{"formula": "RhRu3", "sg": "Pm-3m", "xc": "HSEsol", "density of states within about 0.4 eV of the Fermi energy [states/eV per atom]": 0.732}